Q: What does hybrid DFT (HSE06) give for Ga₄HgAs₄Se [R3m] (+2.4% uniaxial deformation along [1-100])?
A: The theoretical energy gap is 0.83 eV.

Task: estimate the DD-RSH-CAM result for the bismuth niobium oxide Bi₃NbO₇ [C222₁] (biaxially strained by +1.6% in the (010) plane).
Answer: theoretical energy gap 3.37 eV

Q: What does DFT (r2SCAN) give for NiAs-type aluminum phosphide (biaxially strained by -0.75% in the (11-20) plane)?
A: The theoretical energy gap is 0.00 eV.
In the lab, unstrained AlP (F-43m) shows a band gap of 2.45 eV (300 K).

Task: estimate the hybrid DFT (HSE06) result for Cu2ZnGeTe4 [Ama2].
Answer: theoretical energy gap 0.35 eV

Q: What does hybrid DFT (HSE06) give for the Ti-Ta-Re-Mo compound TiTaRe₂Mo₂ [Imm2]?
A: The theoretical energy gap is 0.00 eV.

Q: What does GW (G₀W₀@r²SCAN) give for the cesium chromium fluoride Cs₂CrF₅ [P4/mmm] (using the Cs₂MoF₅ cell parameters)?
A: The theoretical energy gap is 6.11 eV.

Task: estimate the DFT (r2SCAN) result for ordered Rb₀.₅Li₀.₅HBrCl [C2] (-1.2% uniaxial deformation along [010]).
Answer: theoretical energy gap 5.20 eV

Task: estimate the TASK result for GeBi₂Te₄ [R-3m] (uniaxial ε_[11-20] = -3.6%, ε⊥ = 0).
Answer: theoretical energy gap 0.80 eV
In the lab, unstrained GeBi2Te4 (R-3m) shows a band gap of 0.2 eV (0 K).

Task: estimate the DFT (r2SCAN) result for ZnCu₂SiO₄ [C2/m].
Answer: theoretical energy gap 1.49 eV

Q: What does DFT (r2SCAN) give for HfSe3 [P21/m] (-3% biaxial strain in the (001) plane)?
A: The theoretical energy gap is 0.00 eV.
In the lab, unstrained HfSe3 (ZrSe3 type, P21/m) shows an optical gap of 1.02 eV (diffuse reflectance spectroscopy).

Q: What does hybrid DFT (HSE06) give for Mn₃GeTe₄ [I-42m] (remark: not the ground state)?
A: The theoretical energy gap is 0.91 eV.

Task: estimate the hybrid DFT (HSE06) result for the Sr-Au-Zn-Ga compound Sr₂Au₃ZnGa₄ [P-4m2].
Answer: theoretical energy gap 0.00 eV